Computed values

1. interstitial O at the Σ5 (310)[001] symmetric tilt grain boundary in rock-salt TiN, minimum-energy interstitial configuration, one solute per 0.57 nm²: r²SCAN (remark: not checked against measurements) segregation energy, E_seg, with the solute at an interstitial site in bulk TiN as reference (negative for attraction) -4.82 eV